Simulation summary

Th4Si3S [I4/mmm], (100) surface; the study of adsorption in BEEF-vdW (on RPBE's structures); BEEF-vdW ensemble uncertainty in the N adsorption energy 0.31 eV